HfPt4S2Se8 [No. 8], nanosheet, 2-layer / r²SCAN (remark: doubtful) / valence band maximum below the vacuum level: 5.44 eV
Pb2SrTe3 (10-10) [No. 164], film thickness 11.9 Å / HSE06 / valence band maximum below the vacuum level: 5.16 eV
HgMgS3Zn (100) [No. 44], film thickness 7.9 Å / PBEsol+D3(BJ)+U / valence band maximum below the vacuum level: 5.85 eV
ClHgTe [No. 2], nanosheet, 1L nanosheet / r2SCAN+D3(BJ) / valence band maximum below the vacuum level: 5.62 eV
Ag3AsS4 (100) [No. 121], film thickness 14.1 Å / HSE06 / valence band maximum below the vacuum level: 6.61 eV
Sb6SeTe8 [No. 12], nanosheet, 1L nanosheet / rev-vdW-DF2 / valence band maximum below the vacuum level: 5.06 eV
Cd2S3SeZn2 (11-20) [No. 160], film thickness 6.0 Å / HSE06 / valence band maximum below the vacuum level: 6.44 eV
Sc2S2Se [Immm], (100) surface, 7.4 Å film / HSE06 / valence band maximum below the vacuum level: 5.68 eV
GeSe, Al incorporated on the Ge sublattice in a sheet, dopant: Al, 3.7% / r2SCAN+rVV10 (remark: doubtful) / valence band maximum below the vacuum level: 4.96 eV
Cu2MgSSe3Si (010) [No. 8], film thickness 4.0 Å / SCAN+rVV10 / valence band maximum below the vacuum level: 5.67 eV
KNa2Se4V (100) [No. 121], film thickness 11.2 Å / LAK / valence band maximum below the vacuum level: 5.82 eV
KScSe2 (11-20) [No. 164], film thickness 13.7 Å / LAK / valence band maximum below the vacuum level: 4.69 eV
Br3RbV, thin film exposing the (10-10) face, thickness ≈ 13 Å, Cs substituted for the outermost Rb / r²SCAN / valence band maximum below the vacuum level: 3.12 eV
CdPb3SSe3 [No. 44], nanosheet, 2-layer / r2SCAN+rVV10 (remark: doubtful) / valence band maximum below the vacuum level: 4.67 eV
Cl6NaTl2Y (11-20) [No. 148], film thickness 11.3 Å / r²SCAN / valence band maximum below the vacuum level: 7.10 eV
AlGeO3 [P-31m], (10-10) surface, 16.8 Å film / LAK / valence band maximum below the vacuum level: 6.99 eV
GeSi5 [P2/c], (001) surface, 16.4 Å film, hydrogen-capped / PBEsol (remark: doubtful: the cell's symmetry or starting geometry may have kept it from a lower structure) / valence band maximum below the vacuum level: 4.76 eV
GeHgTe4Tl2 (100) [No. 121], film thickness 4.2 Å / HISS / valence band maximum below the vacuum level: 5.59 eV
BiO6Pb2Ru (001) [No. 14], film thickness 16.6 Å / r²SCAN (remark: not the ground state) / valence band maximum below the vacuum level: 4.60 eV
GeO4Sn (100) [No. 47], film thickness 7.6 Å / optB86b-vdW / valence band maximum below the vacuum level: 6.61 eV
GaLa2N3 (001) [No. 15], film thickness 5.9 Å / r²SCAN / valence band maximum below the vacuum level: 3.85 eV
BaGaAlTe4 [P4/nbm], (100) surface, 16.8 Å film / rev-vdW-DF2 / valence band maximum below the vacuum level: 5.58 eV
Ag2B2SSe3 [C2], (100) surface, 4.5 Å film / r²SCAN / valence band maximum below the vacuum level: 5.65 eV
TlF3 [Pnma], (010) surface, 10.6 Å film / PBEsol / valence band maximum below the vacuum level: 9.64 eV